With r2SCAN, we obtain for Fe₃Mn₅(110) (Cmmm) (outermost layer Mn, subsurface Fe and, on the other side, outermost layer 2 Mn, subsurface Mn) a surface energy averaged over both terminations of 1.92 J/m2 and a tensile surface stress averaged over both faces and all in-plane directions of 1.2 N/m.

With r2SCAN, we obtain for the (101) surface of RuIrO4 (I41md) (ending in half a plane of Ru over O and RuO2 and, on the other side, ending in half a plane of Ru over O and IrO2) a surface energy averaged over both terminations of 2.28 J/m2 and a tensile surface stress averaged over both faces and all in-plane directions of 0.0 N/m.

With r²SCAN+rVV10, we obtain for ordered AgTe₀.₅Se₁.₅(100) (Cc) (outermost layer Ag₂TeSe₃, subsurface Ag₂TeSe₃) a surface energy averaged over both terminations of 0.45 J/m2 and a tensile surface stress averaged over both faces and all in-plane directions of 0.7 N/m.

Calculations on rhombohedral β-CCuNS(101̄0) (outermost layer CCuNS, subsurface CCuNS) with r2SCAN yield a surface energy averaged over both terminations of 0.26 J/m2, a height of occupied surface states above the valence-band maximum (VBM) of 0.22 eV, a lowest empty surface level below the bottom of the conduction band of 0.27 eV and a tensile surface stress averaged over both faces and all in-plane directions of -0.5 N/m.